nickel monoaluminide (space group Pm-3m), [1-10] step on the (110) surface, unreconstructed, one layer high, from the vicinal (5 5 -1) surface with terraces 14.3 Å wide, lowest-energy edge termination in PBEsol at midway chemical potentials, whose least coordinated atom is Al with 7 neighbours, with 0.5 more Al atoms per period than the crystal and its terraces would have, for the Al atom with 7 neighbours within 2.98 Å by PBEsol → outward relaxation perpendicular to the vicinal surface relative to the bulk-terminated position -0.11 Å, mean signed deviation of bond lengths from their bulk values -1.4 %
titanium mononitride (space group Fm-3m), kink in a step parallel to the [010] direction on the (100) facet, unreconstructed, from the vicinal (21 -1 5) surface with kinks 10.5 Å apart and terraces 8.8 Å wide, the sort of kink that has 0.5 fewer N atoms than the crystal and its terraces would have, mean over the Ti atoms with 5 neighbours within 2.53 Å by PBEsol → outward relaxation perpendicular to the vicinal surface relative to the bulk-terminated position -0.14 Å, mean signed deviation of bond lengths from their bulk values -1.6 %, mean energy of the filled d states (EF set to zero) -3.57 eV
CoSi2 (space group Fm-3m), (110) surface, fluorite-type structure, 16.9 Å slab, relaxed in the 1×1 cell, cut between atomic planes 1.88 Å apart, with Co and Si outermost on both sides, for the Co atom 1.92 Å below the outermost atom by r2SCAN → outward displacement from the ideal bulk position -0.02 Å, displacement parallel to the surface from the ideal bulk site 0.00 Å, partial charge from Bader analysis -1.26 e, shortest cobalt-silicon distance 2.259 Å
copper (space group Fm-3m), open [11-2] step on the (111) surface, unreconstructed, one layer high, from the vicinal (465) surface with terraces 12.6 Å wide, for the Cu atom with 8 neighbours within 3.03 Å by PBEsol → outward relaxation perpendicular to the vicinal surface relative to the bulk-terminated position -0.09 Å, mean signed deviation of bond lengths from their bulk values -1.2 %, mean energy of the filled d states (EF set to zero) -2.51 eV
wolfram (space group Im-3m), kink in a step parallel to the [001] direction on the (110) facet, unreconstructed, from the vicinal (10 5 -1) surface with kinks 7.9 Å apart and terraces 6.7 Å wide, for the W atom with 8 neighbours within 3.28 Å by PBEsol → outward relaxation perpendicular to the vicinal surface relative to the bulk-terminated position -0.18 Å, mean signed deviation of bond lengths from their bulk values -2.9 %, mean energy of the filled d states (EF set to zero) -2.23 eV
ruthenium monoaluminide (space group Pm-3m), [1-10] step on the (110) surface, unreconstructed, one layer high, from the vicinal (4 4 -1) surface with terraces 11.9 Å wide, second lowest-energy edge termination in PBEsol at midway chemical potentials, whose least coordinated atom is Ru with 7 neighbours, with 0.5 fewer Al atoms per period than the crystal and its terraces would have, for the Ru atom with 13 neighbours within 3.09 Å by PBEsol → outward relaxation perpendicular to the vicinal surface relative to the bulk-terminated position 0.28 Å, mean signed deviation of bond lengths from their bulk values 1.4 %, mean energy of the filled d states (EF set to zero) -2.41 eV
molybdenum (space group Im-3m), [001] step on the (110) surface, unreconstructed, one layer high, from the vicinal (750) surface with terraces 13.3 Å wide, for the Mo atom with 11 neighbours within 3.25 Å by PBEsol → outward relaxation perpendicular to the vicinal surface relative to the bulk-terminated position -0.01 Å, mean signed deviation of bond lengths from their bulk values -0.3 %, mean energy of the filled d states (EF set to zero) -2.29 eV
moly disilicide (space group I4/mmm), (103) slab, C11b structure, 16.2 Å slab, relaxed in the 1×1 cell, cut between atomic planes 2.00 Å apart, with Mo and Si outermost on both sides, for the Mo atom 2.02 Å below the outermost atom by r2SCAN (remark: r2SCAN probably overstates the clean faces' magnetism) → outward displacement from the ideal bulk position 0.02 Å, displacement parallel to the surface from the ideal bulk site 0.03 Å, partial charge from Bader analysis 0.14 e, shortest molybdenum-silicon distance 2.587 Å
purple gold (space group Fm-3m), (100) slab, fluorite-type structure, 18.0 Å slab, relaxed in the 1×1 cell, cut between atomic planes 1.50 Å apart, with Al outermost on one side and Au on the other, on the side cut with Al outermost, for the Au atom 1.46 Å below the outermost atom by r2SCAN → outward displacement from the ideal bulk position 0.02 Å, displacement parallel to the surface from the ideal bulk site 0.00 Å, partial charge from Bader analysis -3.70 e, shortest gold-aluminum distance 2.575 Å
Ir (space group Fm-3m), open step along [11-2] on the (111) surface, unreconstructed, one layer high, from the vicinal (132) surface with terraces 5.4 Å wide, for the Ir atom with 11 neighbours within 3.25 Å by PBEsol → outward relaxation perpendicular to the vicinal surface relative to the bulk-terminated position 0.06 Å, mean signed deviation of bond lengths from their bulk values -0.2 %, mean energy of the filled d states (EF set to zero) -3.65 eV
beryllium (space group P63/mmc), (11-20) slab, 15.8 Å slab, relaxed in the 1×1 cell, cut between atomic planes 1.13 Å apart, for the outermost Be atom by r2SCAN → outward displacement from the ideal bulk position -0.09 Å, displacement parallel to the surface from the ideal bulk site 0.01 Å, nearest-neighbor Be-Be distance 2.163 Å
boron nitride (space group F-43m), (110) slab, 19.1 Å slab, relaxed in the 1×1 cell, cut between atomic planes 1.28 Å apart, with B and N outermost on both sides, for the N atom 1.24 Å below the outermost atom by r2SCAN → outward displacement from the ideal bulk position 0.03 Å, displacement parallel to the surface from the ideal bulk site 0.02 Å, partial charge from Bader analysis -2.26 e, shortest nitrogen-boron distance 1.51 Å
TiC (space group Fm-3m), (311) surface, 15.7 Å slab, relaxed in the 1×1 cell, cut between atomic planes 0.65 Å apart, with C outermost on one side and Ti on the other, on the side cut with C outermost, for the Ti atom 1.66 Å below the outermost atom by r2SCAN (remark: may depend on the slab's thickness; r2SCAN probably overstates the clean faces' magnetism) → outward displacement from the ideal bulk position -0.07 Å, displacement parallel to the surface from the ideal bulk site 0.00 Å, partial charge from Bader analysis 1.67 e, shortest titanium-carbon distance 2.081 Å, local magnetic moment 0.00 μB
Co (space group Fm-3m), (111) surface, 16.0 Å slab, relaxed in the 1×1 cell, cut between atomic planes 2.00 Å apart, for the Co atom 1.94 Å below the outermost atom by PBEsol → outward displacement from the ideal bulk position 0.01 Å, displacement parallel to the surface from the ideal bulk site 0.00 Å, partial charge from Bader analysis 0.02 e, nearest-neighbor Co-Co distance 2.401 Å, local magnetic moment 1.69 μB
trisilicon tetranitride (space group P63/m), (0001) slab, β-Si3N4-type structure, 17.4 Å slab, relaxed in the 1×1 cell, cut between atomic planes 1.45 Å apart, with Si and N outermost on both sides, on one of the slab's two faces, for the Si atom 0.61 Å below the outermost atom by r2SCAN (remark: may depend on the slab's thickness) → outward displacement from the ideal bulk position -0.13 Å, lateral displacement from the bulk site (the lower of its 2 distinct values) 0.64 Å, lateral displacement from the bulk site (the higher of its 2 distinct values) 0.65 Å, partial charge from Bader analysis 3.04 e, shortest silicon-nitrogen distance 1.678 Å
tungsten silicide, [3-31] step on the (110) surface, C11b structure, unreconstructed, one layer high, from the vicinal (3 2 -3) surface with terraces 5.7 Å wide, mean over the Si atoms with 9 neighbours within 3.13 Å by PBEsol → outward relaxation perpendicular to the vicinal surface relative to the bulk-terminated position 0.14 Å, mean signed deviation of bond lengths from their bulk values 0.9 %
tantalum metal (space group Im-3m), [001] step on the (110) surface, unreconstructed, one layer high, from the vicinal (320) surface with terraces 11.6 Å wide, for the Ta atom with 8 neighbours within 3.41 Å by PBEsol → outward relaxation perpendicular to the vicinal surface relative to the bulk-terminated position -0.28 Å, mean signed deviation of bond lengths from their bulk values -3.4 %, mean energy of the filled d states (EF set to zero) -1.55 eV
Ru (space group P63/mmc), step along [-12-10] (that of faces tilted towards (0001)) on the (10-11) surface, unreconstructed, terrace ending in a close pair of planes, one layer high, from the vicinal (30-34) surface with terraces 15.6 Å wide, second lowest-energy edge termination in PBEsol, whose least coordinated atom is Ru with 7 neighbours, for the Ru atom with 7 neighbours within 3.15 Å by PBEsol → outward relaxation perpendicular to the vicinal surface relative to the bulk-terminated position -0.13 Å, mean signed deviation of bond lengths from their bulk values -2.3 %, mean energy of the filled d states (EF set to zero) -2.51 eV
nickel disilicide, A-type step on the (111) surface, fluorite structure, unreconstructed, terrace ending in a whole Si-Ni-Si layer, one layer high, from the vicinal (112) surface with terraces 8.8 Å wide, second lowest-energy edge termination in PBEsol at midway chemical potentials, whose least coordinated atom is Si with 5 neighbours, with 1 more Si atom per period than the crystal and its terraces would have, mean over the Ni atoms with 7 neighbours within 2.80 Å by PBEsol → outward relaxation perpendicular to the vicinal surface relative to the bulk-terminated position -0.06 Å, mean signed deviation of bond lengths from their bulk values -0.6 %, mean energy of the filled d states (EF set to zero) -3.19 eV
Rh (space group Fm-3m), open step along [11-2] on the (111) surface, unreconstructed, one layer high, from the vicinal (354) surface with terraces 10.7 Å wide, for the Rh atom with 6 neighbours within 3.20 Å by PBEsol → outward relaxation perpendicular to the vicinal surface relative to the bulk-terminated position -0.14 Å, mean signed deviation of bond lengths from their bulk values -2.7 %, mean energy of the filled d states (EF set to zero) -2.21 eV
Ti (space group P63/mmc), (0001) surface, 18.6 Å slab, relaxed in the 1×1 cell, cut between atomic planes 2.32 Å apart, for the outermost Ti atom by r2SCAN (remark: in r2SCAN the structure is unstable, or nearly so, even before it's strained; r2SCAN probably overstates the clean faces' magnetism) → outward displacement from the ideal bulk position -0.07 Å, displacement parallel to the surface from the ideal bulk site 0.00 Å, partial charge from Bader analysis -0.13 e, nearest-neighbor Ti-Ti distance 2.772 Å, local magnetic moment 0.75 μB